Calculated properties

Calculations on a (0001)-cut slab of Mo₂Ti₃ (approx. thickness: 9 Å, orientation: {111} (parent cubic basis)) with WC yield a calculated band gap of 0.00 eV.

With HSE06, we obtain for Ru₂Mo₄NbTi(112̄0) (R3̄m, rhombohedral) (4.4 Å thick layer) a calculated band gap of 0.00 eV.

With HISS, we obtain for Al₄CuCoRu₂ (P4mm, tetragonal) a calculated band gap of 0.00 eV.

With Hartree-Fock, we obtain for PbBi2Te2Se2 (P2/m) a calculated band gap of 5.10 eV.

Calculations on Zn₂Au₄YMg(112̄0) (R3̄m, rhombohedral) (11.2 Å thick layer) with HSE06 yield a calculated band gap of 0.00 eV.

With HISS, we obtain for SnNi₂Hf₂(100) (P4₂/mnm, tetragonal) (3.5 Å thick layer) a calculated band gap of 0.00 eV.

Calculations on antiperovskite Sr₃GeO (Pnma, orthorhombic) with HSE06 yield a calculated band gap of 0.76 eV.

With HSE06, we obtain for GaCdSbTe(112̄0) (R3m, rhombohedral) (6.6 Å thick layer) a calculated band gap of 1.18 eV.

With HSE06, we obtain for La₆Te₃SeS₂ (C2/m, monoclinic) a calculated band gap of 0.00 eV.

Calculations on HgSr₂AsSb(100) (Cmc2₁, orthorhombic) (6.9 Å thick layer) with HSE06 yield a calculated band gap of 1.45 eV.

Calculations on IrBaAs₂(001) (Cmcm, orthorhombic) (4.5 Å thick layer) with PBEsol yield a calculated band gap of 0.00 eV.

With SCAN+rVV10, we obtain for SnCdAg₂Te₄ (Fmm2, orthorhombic) a calculated band gap of 0.00 eV.

Calculations on MgZn2-type Cd₂Yb(101̄0) (5.1 Å thick layer) with r2SCAN yield a calculated band gap of 0.00 eV.

With HSE06, we obtain for LuCrO4 (I41/amd) (remark: doubtful) a calculated band gap of 1.30 eV.

With PBEsol, we obtain for Ga₂ZnAu₂La(112̄0) (P3̄m1, trigonal) (6.6 Å thick layer) a calculated band gap of 0.00 eV.

Calculations on SnHgS(010) (P2₁/m, monoclinic) (6.0 Å thick layer) with PBEsol yield a calculated band gap of 0.91 eV.

With PBEsol, we obtain for AlTaB(001) (Cmcm, orthorhombic) (6.2 Å thick layer) a calculated band gap of 0.00 eV.

Calculations on NbHg₂F₆(101̄0) (P3̄1m, trigonal) (17.3 Å thick layer) with HSE06 yield a calculated band gap of 0.00 eV.

With TPSSh, we obtain for Zn₂Hg₂S₃Se (Cm, monoclinic) a calculated band gap of 1.15 eV.

Calculations on the (100) surface of Li2RaSiS4 (I-42m) (6.6 Å film) with HSE06 yield a calculated band gap of 3.73 eV.

With HSE06, we obtain for a (112̄0)-cut slab of Gd₂O₃ (~7 Å thick, outermost Gd replaced by Sc) a calculated band gap of 4.14 eV.

With PBEsol, we obtain for CuPtCe₂Mg₄ (Pm, monoclinic) a calculated band gap of 0.00 eV.

With HSE06, we obtain for AlPt₂Ba₂(101̄1) (R3̄m, rhombohedral) (15.0 Å thick layer) a calculated band gap of 0.00 eV.

With r2SCAN, we obtain for IrRuCaSi₂(100) (I4̄m2, tetragonal) (8.2 Å thick layer) a calculated band gap of 0.00 eV.